| Formula | Space group | System | Functional | Remark | Result |
|---|---|---|---|---|---|
| NaAlSn2O6 | R3 | - | SevenNet-0 (machine-learned potential) | - | C44 71.39 GPa; highest Gamma-point phonon wavenumber of the calculated cell 681.9 cm^-1; ν (Hill average) 0.287; longitudinal wave velocity of the polycrystalline aggregate 6.581 km/s; transverse sound velocity vt of the polycrystalline aggregate 3.599 km/s; elastic Debye temperature θD 527.1 K |
| Ga3N2P | P3m1 | (11-20) surface, 10.2 Å film | PBEsol | - | surface energy σ 0.67 J m⁻² |
| monoclinic NbLuSr2O6 | P2_1/c, no. 14 | (010) slab, thickness t = 11.6 Å | HSE06 | - | theoretical E_gap 4.54 eV |
| MnAsS4 | - | neutral arsenic on the sulfur site (As_S) (next to 1 As and 2 Mn) in a sheet, 36-atom host supercell | HSE06 | doubtful | vacuum work function 5.66 eV |
| monoclinic Cu5Rh | C2/m, no. 12 | (010) slab, thickness t = 7.3 Å | PBEsol | - | surface energy σ 1.99 J m⁻² |
| triclinic GaRbF3 | P1, no. 1 | neutral copper interstitial defect (Cu_i), 30-atom host supercell | PBEsol+D3 | - | theoretical largest Eg near the Fermi energy 1.828 eV; theoretical gap between the highest occupied and lowest unoccupied levels 0.395 eV |
| monoclinic W2TaS6 | Cm, no. 8 | nitrogen incorporated on the sulfur sublattice (N_S) (site 1 of 6), 1 out of 30 | LDA | doubtful: the average over energy may be far from the value at the Fermi level itself, and can even change the other way | mean density of states in a window of roughly ±0.4 eV centred on EF 0.317 states/eV per atom |
| Sn2Sc6O | - | slab cut parallel to the (0001) plane, thickness t ≈ 10 Å (ordered-cell indices), Ga substitution at the outermost Sc sites | PBEsol | - | mean nearest-neighbour (NN) spacing 2.466 Å; z_max − z_min of the atomic positions 8.076 Å; nearest-neighbour distance from a substitution site to the rest of the slab 2.720 Å |
| tetragonal USiS | P4/nmm, no. 129 | - | r²SCAN | - | net spin moment 0.61 μB per atom |
| 2H-tungsten(IV) selenide | P6_3/mmc, no. 194 | nickel incorporated on the tungsten sublattice (Ni_W), 1 out of 18 | LDA | doubtful: the moment doesn't fit the electron count, so bands are partly filled on this k-mesh | net spin magnetisation per cell 3.496 Bohr magnetons; maximum local spin moment 1.039 Bohr magnetons |
| tetragonal Mg3CaSr2 | P4/mmm, no. 123 | (110) slab, thickness t = 8.6 Å | PBEsol | - | vacuum work function 2.98 eV |
| Fe2CoAl4 | I4/mmm | Sn substituting for Al, 1 in 16 | PBEsol | - | substitution energy E_sub 0.85 eV |
| HfZrCN | P3m1 | - | PBEsol | - | mean density of states in a window of roughly ±0.4 eV centred on EF 0.231 states/eV per atom |
| YGaF6 | Fm-3m | (001) surface, 4.1 Å film | HISS | - | E_vac − E_VBM 10.63 eV |
| Sn3S4Se2 | - | neutral selenium vacancy defect (Vac_Se) in a sheet, pure-element reservoirs, 27-atom supercell | LDA | doubtful: it includes the strain energy of another functional's geometry | defect formation enthalpy ΔHf 1.44 eV |
| rhombohedral KTe3O6F | R-3, no. 148 | - | HSE06 | - | theoretical largest Eg near the Fermi energy 4.534 eV; theoretical gap between the highest occupied and lowest unoccupied levels 4.534 eV |